| Formula | Symmetry | Case | Method | Remark | W_sep(with Ni) − W_sep(pure) per Ni atom for rigid cleavage [eV] | Peak cohesive stress in unrelaxed cleavage, approximated by the stress at r2SCAN's peak-stress opening [GPa] | Relative shift of the maximum traction from the pure-crystal value, estimated at the opening of maximum traction in r2SCAN [%] |
|---|---|---|---|---|---|---|---|
| CoSi2 (cobalt disilicide) | Fm-3m | cleavage fracture on a (111) plane decorated with Ni_Co substitutional defects, C1 fluorite type, Ni density 2.05 nm⁻² (1/4 planar primitive cells), cell kept neutral, split between atomic planes 1.53 Å apart, Si as the outermost layer on each side | r2SCAN+rVV10 on r2SCAN geometries | not checked against measurements | -0.22 | 31.3 | -1.6 |